crystal & symmetry & functional & saturation magnetization [T] \\
\hline
rhombohedral Na2MoBr6 & R-3, No. 148 & r²SCAN+U+rVV10 & 0.090 \\